compound	symmetry	theory	remark	elastic stiffness coefficient c44 [GPa]	largest single-site spin moment (m_max) [μB]
HfCo4Ge3	I4/mmm	HSEsol	doubtful: it relaxed to a cell whose proportions differ from the given one's by over 8%	-182.2	1.215